Computed values

BaMgAl3 [I-4m2] | r²SCAN | volume: 25.2 Å^3/atom